amorphous InGaO_x (In/Ga = 1/5), Ga atom (bonded to 4 O; 3.12 Å from the defect) at interstitial H (charge -1; as H on metal; nearest metals Ga at 1.6 Å, Ga at 2.1 Å, In at 2.9 Å, Ga at 3.0 Å and Ga at 3.0 Å) by r2SCAN meta-GGA (remark: not checked against measurements; a learned potential made the glass; usually not the lowest form at this charge; without the cell's charged background, about 0.2 eV higher per unit of positive charge; with the core hole its sign may differ) => initial-state Ga 1s core-level shift (CLS) from the mean Ga binding energy in the defect-free film -0.18 eV, initial-state ΔBE(Ga 1s) vs. the same atom without the defect -0.20 eV
amorphous GaZnO_x (Ga/Zn = 1/2), Ga atom (bonded to 5 O; 3.69 Å from the defect) at interstitial H (charge -1; as H on metal; nearest metals Zn at 1.7 Å, Zn at 1.7 Å, Zn at 2.6 Å, Ga at 2.7 Å and Zn at 2.7 Å) by r2SCAN meta-GGA (remark: not checked against measurements; a learned potential made the glass; usually not the lowest form at this charge; without the cell's charged background, about 0.2 eV higher per unit of positive charge; with the core hole its sign may differ) => initial-state Ga 1s core-level shift (CLS) from the mean Ga binding energy in the defect-free film 0.24 eV, initial-state ΔBE(Ga 1s) vs. the same atom without the defect 0.04 eV